Calculated properties

In the lab, SrTiO3 (Pm-3m) shows a refractive index of 2.3853 (at 640 nm). In the lab, SrTiO3 (phase not stated) shows a size of the birefringence of 0.001 (single crystal, 99% 18O-substituted, ferroelectric, approximate low-temperature maximum, zero field, rotating analyzer). When cubic perovskite STO (gap: HSE06, wavelength: 589, thickness: 500) is calculated with an independent-particle absorption spectrum (r2SCAN, shifted to HSE06's gap), the calculated absorption onset relative to the band gap is 0.39 eV, the index of refraction n for 589 nm light is 2.31 and the birefringence (λ = 589 nm) is 0.000. We ran the Boltzmann equation for a metal (on r2SCAN's electron-phonon coupling, with PBEsol's spin-orbit correction) on Zr3PbN in Cmcm and found that its electronic mean free path ℓ at T = 300 K from r²SCAN, with any spin–orbit coupling correction included is 4.6 nm, its phonon-limited electrical resistivity at 300 K (r2SCAN, including any spin-orbit correction) is 46.32 μΩ cm, its r2SCAN resistivity of a square wire of width 8 nm at 300 K, including any spin-orbit correction is 28.0 μΩ cm, its Drude relaxation time at 300 K (r2SCAN, with any spin-orbit correction) is 10.3 fs, its ρ_max/ρ_min over crystal directions is 5.55 and its lowest principal resistivity ρ_min at 300 K (phonon scattering only) is 21.96 μΩ cm. We ran r2SCAN on LiY3Ga in Cmcm and found that its net spin moment is 0.00 μ_B/atom. When mullite-type YMn2O5 is calculated with Boltzmann equation in r2SCAN (remark: without scattering by spins), the highest-to-lowest directional ratio of lattice thermal conductivity κl at 300 K obtained by solving the BTE with r2SCAN force constants is 1.71, the minimum principal component of κph(300 K) from the BTE at the r²SCAN level is 8.56 W/(m K), the lattice thermal conductivity (κxx + κyy + κzz)/3 at 300 K (r2SCAN, BTE) is 11.74 W/(m K) and the direction-averaged κL (r2SCAN, 300 K, 20 nm grains) is 3.77 W/(m K). When Ca2Mn3O8 in C2/m (temperature: 300, mass of: Ca, mass: 160.0) is calculated with Boltzmann equation in r2SCAN, with Ca's mass set to 160, the mean fractional linewidth ⟨Γ/ω⟩ at T = 300 K from the phonon BTE (r2SCAN, one element assigned a different mass) is 0.98 %, the wave-like tunneling fraction of the lattice thermal conductivity at 300 K from the Boltzmann transport equation in r2SCAN with the mass of one element altered is 2.21 %, the Γ_4ph/Γ_total of heat-carrying phonons at 300 K (r2SCAN, BTE, mass of one element changed) is 2.8 % and the phonon MFP at 50% κL accumulation at 300 K from the r2SCAN BTE with the atomic mass of one element modified is 80.9 nm. When Fe5Pt in Cmmm is calculated with r2SCAN, the ρ is 10.49 g/cm^3, the energy relative to the most stable decomposition products is -5 meV per atom, the cohesion energy is 4.99 eV atom⁻¹ and the Fermi-level density of states is 0.38 per eV per atom. We ran r2SCAN+U on Ca2NiWO6 in Fm-3m and found that its formation energy per atom is -2.52 eV atom⁻¹. When Ca4Nb2O9 in P2_1/c is calculated with G₀W₀@r2SCAN, with spin-orbit coupling where it matters, averaged at 300 K, over all directions, the G0W0 avg. electron mass m* is 1.48 m0.